Calculated properties

## gas-phase dissociative ionization e⁻ + ZrMeCl3 → ZrMeCl2⁺ + Cl + 2 e⁻
B2GP-PLYP-D3(BJ)//ωB97X-D3(BJ) results
remark: not checked against measurements
thermochemical threshold at 0 K: 12.45 eV

## the gas-phase dissociative ionization e⁻ + Ga(vinyl)3 → Ga(vinyl)2⁺ + C2H3 + 2 e⁻
PBE0-D3(BJ)//ωB97X-D3(BJ) results
remark: not checked against measurements
thermochemical threshold at 0 K: 9.53 eV

## the gas-phase dissociative ionization e⁻ + HfCl2(OMe)2 → HfCl2(OMe)⁺ + OCH3 + 2 e⁻
r²SCAN-D4//ωB97X-D3(BJ) results
remark: not checked against measurements
thermochemical threshold at 0 K: 12.18 eV

## the gas-phase dissociative electron attachment e⁻ + WO2F → WOF⁻ + O
ωB97M-V//ωB97X-D3(BJ) results
remark: not checked against measurements; a ground state's spin is unsure
thermochemical threshold at 0 K: 5.11 eV

## gas-phase dissociative ionization e⁻ + PCl2(OtBu) → PCl2 + OtBu⁺ (rearranged) + 2 e⁻
PBE0-D3(BJ)//ωB97X-D3(BJ) results
remark: not checked against measurements
thermochemical threshold at 0 K: 9.40 eV

## the gas-phase dissociative ionization e⁻ + SnMeI3 → SnI3⁺ + CH3 + 2 e⁻
CCSD(T)//ωB97X-D3(BJ) results
remark: not checked against measurements
thermochemical threshold at 0 K: 10.29 eV

## the gas-phase dissociative ionization e⁻ + GeH2Cl2 → GeHCl2⁺ + H + 2 e⁻
ωB97M-V//ωB97X-D3(BJ) results
remark: not checked against measurements
thermochemical threshold at 0 K: 11.54 eV

## ionizing collision of an electron with a free SnH2(AsH3) molecule producing SnH(AsH3) + H⁺ + 2e
B2GP-PLYP-D3(BJ)//ωB97X-D3(BJ) results
remark: not checked against measurements
thermochemical threshold at 0 K: 16.16 eV

## gas-phase dissociative ionization e⁻ + BMe3(AsH3) → BMe3⁺ + AsH3 + 2 e⁻
B2GP-PLYP-D3(BJ)//ωB97X-D3(BJ) results
remark: not checked against measurements
thermochemical threshold at 0 K: 9.86 eV

## formation of a rearranged SO2Br⁺ ion via e⁻ + SO2Br2 → SO2Br⁺ + Br + 2e⁻ in the gas phase
PBE0-D3(BJ)//ωB97X-D3(BJ) results
remark: not checked against measurements
thermochemical threshold at 0 K: 11.84 eV

## dissociative electron capture by CdI to give Cd + I⁻ in the gas phase
r²SCAN-D4//ωB97X-D3(BJ) results
remark: not checked against measurements
thermochemical threshold at 0 K: -1.80 eV

## dissociative electron capture by gaseous TeO3 to give TeO2⁻ and atomic oxygen
CCSD(T)//ωB97X-D3(BJ) results
remark: not checked against measurements
thermochemical threshold at 0 K: -0.22 eV

## F-atom loss on electron ionization of gaseous C2F5CN (products: CF3CFCN⁺ + F + 2 e⁻), parent molecule: pentafluoropropionitrile
CCSD(T)//ωB97X-D3(BJ) results
thermochemical threshold at 0 K: 14.82 eV

## the gas-phase dissociative ionization e⁻ + NSi2H6 → SiH3N⁺ (rearranged) + SiH3 + 2 e⁻, parent molecule: disilylaminyl radical
CCSD(T)//ωB97X-D3(BJ) results
remark: not checked against measurements
thermochemical threshold at 0 K: 11.06 eV

## gas-phase dissociative electron attachment e⁻ + TiCl(NMe2)2 → Ti(NMe2)2 + Cl⁻
r²SCAN-D4//ωB97X-D3(BJ) results
remark: not checked against measurements
thermochemical threshold at 0 K: 1.56 eV

## F-atom loss on electron ionization of gaseous MoOFCl (products: MoOCl⁺ + F + 2 e⁻)
r²SCAN-D4//ωB97X-D3(BJ) results
remark: not checked against measurements
thermochemical threshold at 0 K: 14.05 eV